Task: estimate the DFT-r2SCAN result for In0.56Zn0.35Sn0.09O1.37 glass (remark: a learned potential made the glass).
Answer: εs 15.7

Task: estimate the DFT-r2SCAN result for B2O3-SiO2-ZrO2 glass (molar ratio 42.9:42.9:14.3) (remark: a learned potential made the glass).
Answer: εs 4.53

Task: estimate the DFT-r2SCAN result for S71Se19Ge5Te5 glass (remark: a learned potential made the glass).
Answer: εs 5.92

Task: estimate the DFT-r2SCAN result for Ta2O5-TiO2-Al2O3 glass (molar ratio 34.8:55.1:10.1) (remark: a learned potential made the glass).
Answer: εs 18.1

Q: What does DFT-r2SCAN give for amorphous Al70Hf30 oxide (remark: a learned potential made the glass)?
A: The εs is 12.6.

Task: estimate the DFT-r2SCAN result for amorphous Hf82Al18 oxide (remark: a learned potential made the glass).
Answer: εs 17.5

Task: estimate the DFT-r2SCAN result for amorphous Sb48Te27Se15S10 (remark: a learned potential made the glass).
Answer: εs 40.5

Q: What does DFT-r2SCAN give for Y2O3-ZrO2 glass (molar ratio 58.7:41.3) (remark: a learned potential made the glass)?
A: The εs is 20.8.

Q: What does DFT-r2SCAN give for SiO2-Al2O3-B2O3-TiO2 glass (molar ratio 67.9:16.7:6.8:8.6) (remark: a learned potential made the glass)?
A: The εs is 5.15.

Q: What does DFT-r2SCAN give for La0.85Al0.09Si0.06O1.4N0.09 glass (remark: a learned potential made the glass)?
A: The εs is 27.7.

Q: What does DFT-r2SCAN give for GeO2-doped ZnO glass (22 mol% GeO2) (remark: a learned potential made the glass)?
A: The εs is 11.7.

Q: What does DFT-r2SCAN give for S40As37Sb23 glass (remark: a learned potential made the glass)?
A: The εs is 16.9.

Task: estimate the DFT-r2SCAN result for TiO2-Ta2O5-TeO2 glass (molar ratio 25.8:12.4:61.8) (remark: a learned potential made the glass).
Answer: εs 23.2

Q: What does DFT-r2SCAN give for Zr0.64Y0.36O0.73N0.73 glass (remark: a learned potential made the glass)?
A: The εs is 25.4.

Q: What does DFT-r2SCAN give for La2O3-HfO2-Al2O3 glass (molar ratio 29.5:48.5:22) (remark: a learned potential made the glass)?
A: The εs is 17.8.

Q: What does DFT-r2SCAN give for Si0.53B0.47O1.18N0.39 glass (remark: a learned potential made the glass)?
A: The εs is 4.39.

Q: What does DFT-r2SCAN give for amorphous In69Mg16W15 oxide (remark: a learned potential made the glass)?
A: The εs is 17.5.

Q: What does DFT-r2SCAN give for amorphous Si83Al17 oxynitride with 61% N (remark: a learned potential made the glass)?
A: The εs is 7.35.

Q: What does DFT-r2SCAN give for amorphous Ta50Nb31Hf19 oxide (remark: a learned potential made the glass)?
A: The εs is 19.3.

Q: What does DFT-r2SCAN give for Se59Ge19Te17S5 glass (remark: a learned potential made the glass)?
A: The εs is 10.3.

Task: estimate the DFT-r2SCAN result for amorphous Zr59Ta31Sc10 oxide (remark: a learned potential made the glass).
Answer: εs 21.8

Q: What does DFT-r2SCAN give for In2O3-GeO2-WO3 glass (molar ratio 38.9:40.3:20.8) (remark: a learned potential made the glass)?
A: The εs is 14.5.

Task: estimate the DFT-r2SCAN result for amorphous Ba43Nb42La8Si7 oxide (remark: a learned potential made the glass).
Answer: εs 14.8

Q: What does DFT-r2SCAN give for SiO2-Li2O-ZnO glass (molar ratio 82:12.4:5.6) (remark: a learned potential made the glass)?
A: The εs is 4.94.

Task: estimate the DFT-r2SCAN result for Al2O3-TiO2 glass (molar ratio 37.9:62.1) (remark: a learned potential made the glass).
Answer: εs 17.7

Q: What does DFT-r2SCAN give for SnO2-In2O3-Al2O3-ZnO glass (molar ratio 66.7:13.3:7.9:12.1) (remark: a learned potential made the glass)?
A: The εs is 14.1.

Task: estimate the DFT-r2SCAN result for SnO2-In2O3-ZrO2 glass (molar ratio 63:21.2:15.8) (remark: a learned potential made the glass).
Answer: εs 16.2

Q: What does DFT-r2SCAN give for HfO2-ZrO2-TiO2 glass (39 mol% ZrO2 and 5 mol% TiO2, balance HfO2) (remark: a learned potential made the glass)?
A: The εs is 20.7.

Q: What does DFT-r2SCAN give for La0.55Al0.31Hf0.14O0.92N0.43 glass (remark: a learned potential made the glass)?
A: The εs is 22.1.

Task: estimate the DFT-r2SCAN result for Si0.78Mg0.22O0.28N glass (remark: a learned potential made the glass).
Answer: εs 8.98

Task: estimate the DFT-r2SCAN result for HfO2-Al2O3-Ta2O5 glass (molar ratio 69.3:24.8:5.9) (remark: a learned potential made the glass).
Answer: εs 14.4

Task: estimate the DFT-r2SCAN result for amorphous Ta54Hf28Si18 oxide (remark: a learned potential made the glass).
Answer: εs 13.9